DFT results

1. Hf2Ni2AlAs (I-42d), -1% [001] uniaxial strain: PBEsol+DMFT max. long-lived d moment (PM state) 0.024 μB, maximum instantaneous local moment of a d shell 1.012 μB
2. NbPt3 (Pm-3m), on the lattice of NbIr3: PBEsol+DMFT max. long-lived d moment (PM state) 0.333 μB, maximum instantaneous local moment of a d shell 1.732 μB, quasiparticle mass enhancement factor m*/mb 1.155
3. VSnTiS6 (Cm): PBEsol+DMFT max. long-lived d moment (PM state) 0.787 μB, maximum instantaneous local moment of a d shell 1.872 μB, quasiparticle mass enhancement factor m*/mb 1.582
4. TaNbVN3 (P3m1), (0001)-plane biaxial strain: +0.5%: PBEsol+DMFT max. long-lived d moment (PM state) 0.088 μB, maximum instantaneous local moment of a d shell 1.687 μB, quasiparticle mass enhancement factor m*/mb 1.139
5. V2CoMg (F-43m): PBEsol+DMFT max. long-lived d moment (PM state) 2.442 μB, maximum instantaneous local moment of a d shell 2.882 μB
6. Ag2MoBr6 (R-3), uniaxial ε_[11-20] = +1%, ε⊥ = 0: PBEsol+DMFT max. long-lived d moment (PM state) 2.099 μB, maximum instantaneous local moment of a d shell 2.568 μB
7. CrFeB8 (Pmn21), at 8 GPa: PBEsol+DMFT max. long-lived d moment (PM state) 0.107 μB, maximum instantaneous local moment of a d shell 1.762 μB, quasiparticle mass enhancement factor m*/mb 1.143
8. RuNiPt6 (I4/mmm): PBEsol+DMFT max. long-lived d moment (PM state) 0.533 μB, maximum instantaneous local moment of a d shell 1.654 μB, quasiparticle mass enhancement factor m*/mb 1.328
9. Cs3RhH6 (Fm-3m): PBEsol+DMFT max. long-lived d moment (PM state) 0.000 μB, maximum instantaneous local moment of a d shell 1.034 μB
10. Ni5Cu7 (Cmmm): PBEsol+DMFT max. long-lived d moment (PM state) 0.244 μB, maximum instantaneous local moment of a d shell 1.000 μB, quasiparticle mass enhancement factor m*/mb 1.886
11. Pd4Co5Ni (P-6m2): PBEsol+DMFT max. long-lived d moment (PM state) 1.474 μB, maximum instantaneous local moment of a d shell 1.846 μB, quasiparticle mass enhancement factor m*/mb 3.167
12. KMnVF6 (P312), (0001)-plane biaxial strain: -2%: PBEsol+DMFT max. long-lived d moment (PM state) 4.914 μB, maximum instantaneous local moment of a d shell 4.923 μB